Within ωB97M-V//ωB97X-D3(BJ), the gas-phase proton-transfer reaction SnHCl3 + H2 → SnH2Cl2 + HCl is found to have an Eckart tunneling coefficient of the highest-lying transition state at 100 °C of 2.6, an Eckart tunneling coefficient of the highest-lying transition state at 200 °C of 1.8, an Eckart tunneling coefficient of the highest-lying transition state at 300 °C of 1.4 and an Eckart tunneling coefficient of the highest-lying transition state at 400 °C of 1.3.
A Si atom (bonded to N and 3 C) of intact adsorbed SiMe3(NMe2) on bare GaN (10-10) substrate (coverage 1.01 per nm²) was studied in r2SCAN+rVV10 (remark: at best metastable, as a reacted form is lower), where its bond distance R(Si–N) equals 1.85 Å, its shortest Si–C bond equals 1.85 Å, its maximum Si–C bond length equals 1.88 Å and its perpendicular height above the outermost heavy atom of the adsorbate-free substrate equals 3.2 Å.